DFT results

PBEsol ΔSCF on r²SCAN+rVV10 geometries predicts that a Hf atom (bonded to 4 I, and to 2 F of the surface) of intact adsorbed HfI4 on fluorinated monoclinic HfO2(-111), with 18.3 F per nm² (coverage 0.76 per nm²) (remark: its lab check passed, but had no case like this; the surface is metastable, as it has a lower form; its calibration, in a metal, may not carry over; at best metastable, as a reacted form is lower; a bond of the surface opens; less sure for a transition metal in a compound) has a core-level Hf 4f7/2 binding energy (from the vacuum level of the adsorbate-free surface, calibrated to one measured line) of 22.62 eV.
optB86b-vdW on r²SCAN geometries predicts that an In dopant on a Nb site in hexagonal NbN (space group P6̄m2, #187) (remark: not checked against measurements) has a solution energy (against bulk In and bulk Nb) of 5.11 eV.
optB88-vdW//rev-vdW-DF2 gives the Hf(NH₃)Br₂* fragmentation step giving HfBr₂* + NH₃* on a HfN(100) slab with an Hf/N mixed termination (remark: the same calculation in rev-vdW-DF2 missed its lab check) an activation barrier from the adsorbed reactant of 0.74 eV.
ωB97M-V with measured sublimation enthalpies and rev-vdW-DF2's formation energy of the solid gives the reaction Ti(N(CH3)2)2Cl2(g) + 4 Si2H6(g) → TiSi2(s) + 2 CH3NCH2(g) + 2 SiH3Cl(g) + 2 H2(g) + 4 SiH4(g) (remark: this method missed its lab check) a reaction enthalpy at 298 K of 0.73 eV.